{"formula": "monoclinic ZrO2", "sg": "P2_1/c, monoclinic", "case": "arsenic at the zirconium position (AsZr), net charge +1 e", "xc": "DFT (r2SCAN)", "remark": "such values missed their lab check, which had only other elements", "initial-state shift in Zr 3d core-electron binding energy (ΔCEBE) from its perfect-crystal value, for a single atom 3.2 Å from the defect center [eV]": 0.16, "initial-state shift in Zr 3d core-electron binding energy (ΔCEBE) from its perfect-crystal value, for a single atom 3.3 Å from the defect center [eV]": 0.31, "initial-state shift in Zr 3d core-electron binding energy (ΔCEBE) from its perfect-crystal value, for a single atom 3.4 Å from the defect center [eV]": 0.21, "initial-state shift in Zr 3d core-electron binding energy (ΔCEBE) from its perfect-crystal value, for a single atom 3.5 Å from the defect center [eV]": 0.18, "initial-state Zr 3d core-level binding-energy shift relative to the perfect crystal (single atom 3.6 Å from the defect center, lower value of the 2 inequivalent sites at that distance) [eV]": -0.04, "initial-state Zr 3d core-level shift (CLS, binding-energy scale) from pristine bulk for one atom in the shell 3.6 Å from the defect center, higher in value of the shell's 2 site classes [eV]": 0.03}
{"formula": "hafnium zirconium oxide HfZrO4", "sg": "Pc, monoclinic", "case": "tungsten-vacancy pair (WHf–VHf), ferroelectric orthorhombic phase with alternating (001) planes of Hf and Zr, q = -2", "xc": "DFT (r2SCAN)", "remark": "such values missed their lab check, which had only other elements", "initial-state shift in Zr 3d core-electron binding energy (ΔCEBE) from its perfect-crystal value, for a single atom 4.7 Å from the defect center [eV]": -0.37}